At the RPBE//r2SCAN+rVV10 level, the reaction Al-O-H* + HfCl4 → Al-O-HfCl3* + HCl (next cycle's ligand exchange; following O-H* + AlMe3 → O-AlMe2* + CH4 and then O-AlMe2* + H2O → O-AlMe(OH)* + CH4 and then O-AlMe(OH)* + H2O → O-Al(OH)2* + CH4; the grafted Al is bonded to one O and one OH of the surface) on α-cristobalite SiO2(101) with 4.9 single Si-OH groups per nm² (1.63 nm² slab cell) (remark: not checked against measurements) shows an adsorption energy before reaction (negative if bound) of -0.36 eV, a reaction energy (from the separated reactants to the separated products) of 0.24 eV, a reaction energy (from the separated reactants to the separated products, at the best site found) of 0.24 eV, a reaction energy (from the separated reactants to the adsorbed products, before desorption) of 0.53 eV and a desorption energy of the gaseous product of -0.29 eV.
According to HSE06-D3(BJ)//r2SCAN+rVV10, the reaction Si3H8(g) + H* → Si2H5* + SiH4(g) (exchange with a surface group; the molecule's Si atom gives one of its own H atoms to the leaving group, and takes the surface's) at a surface Si atom on Si(111) with hydrogen termination (periodic cell with a 1.15 nm² cross section) (remark: not checked against measurements) has an adsorption energy before reaction (negative if bound) of -0.46 eV, a reaction energy (from the separated reactants to the separated products) of -0.53 eV, a reaction energy (from the separated reactants to the adsorbed products, before desorption) of -0.79 eV and a desorption energy of the gaseous product of 0.26 eV.
At the r2SCAN+rVV10 level, the reaction Si3H8(g) + H* → Si2H5* + SiH4(g) (exchange with a surface group; the molecule's Si atom gives one of its own H atoms to the leaving group, and takes the surface's) at a surface Ge atom next to Si on H-passivated Si(001)-(2×1) (2.36 nm² slab cell) (remark: not checked against measurements) shows an adsorption energy before reaction (negative if bound) of -0.42 eV, a reaction energy (from the separated reactants to the separated products) of -0.50 eV, a reaction energy (from the separated reactants to the adsorbed products, before desorption) of -0.71 eV and a desorption energy of the gaseous product of 0.21 eV.
According to HSE06-D3(BJ)//r2SCAN+rVV10, the etch step (*Ge)2GeCl2 + HCl(g) → (*Ge)GeCl3 + *GeH (HCl breaking the Ge-Ge back bond; once the site has reacted with 1 HCl) on (2×1) Ge(100) with Cl on every dimer atom, one each (lateral cell area of 1.28 nm²) (remark: not checked against measurements; includes the strain of a crowded layer) has an adsorption energy before reaction (negative if bound) of -0.20 eV and a reaction energy (from the separated reactants to the product) of -0.07 eV.